## NaAuSe2 in C2/m
DFT-PBEsol results
E_form: -0.5 eV/atom

## SnGe₇Si₄ in P1, (001) in-plane biaxial strain of +1.6%
DFT (r2SCAN) results
lowest q = 0 optical phonon frequency ν_opt (minus sign if imaginary): 67.97 cm^-1

## ordered MnCo₂In₂.₅Ga₀.₅ in I4/mmm
DFT-PBEsol results
calculated density: 9.321 g/cm^3
nearest-neighbor distance averaged over all atoms: 2.642 Å
a-axis length: 4.185 Å
lattice parameter c: 20.12 Å
average distance from Ga to its 8 nearest neighbors: 2.559 Å
average distance from In to its 8 nearest neighbors: 2.710 Å

## WTi4C5 in I4/m
hybrid DFT (HSE06) results
computed band-gap energy: 0.0 eV

## CsKCd2P2 in P-3m1
DFT-PBEsol results
bulk modulus B: 33 GPa

## Sr₃CdS₄ in Pm3̄m
DFT-PBEsol results
GH: 32.72 GPa
Young's modulus (Voigt–Reuss–Hill average): 82.30 GPa
elastic constant C11: 124.8 GPa
elastic constant C12: 22.49 GPa
elastic constant C44: 24.08 GPa
Hill-averaged Poisson ratio: 0.258

## TiCoGe in P6₃/mmc
DFT (LDA) results
mean density of states in a window of roughly ±0.2 eV centred on EF: 0.793 states/eV per atom

## CuIn₄AlSe₈ in P4̄2m
DFT (r2SCAN) results
electron effective mass m*: 0.14 m₀